First-principles data

Cu3GaO3 in P1 / DFT (r2SCAN) / mass density 6.69 g cm⁻³ / formation energy with respect to competing phases 33 meV atom⁻¹ / energy of cohesion 4.34 eV/atom / electronic DOS g(E_F) 0.07 per eV per atom
WMoB in P4/mbm / DFT (r2SCAN) / mass density 13.18 g cm⁻³ / energy of cohesion 6.90 eV/atom / electronic DOS g(E_F) 0.62 per eV per atom
Rh5As2 in P63/mmc / r²SCAN+rVV10 / mass density 10.44 g cm⁻³ / formation energy with respect to competing phases 266 meV atom⁻¹ / energy of cohesion 5.21 eV/atom / electronic DOS g(E_F) 0.63 per eV per atom
Bi3NiO6 in P63/mcm / r²SCAN+U+rVV10 / mass density 8.09 g cm⁻³ / formation energy with respect to competing phases 231 meV atom⁻¹ / electronic DOS g(E_F) 0.37 per eV per atom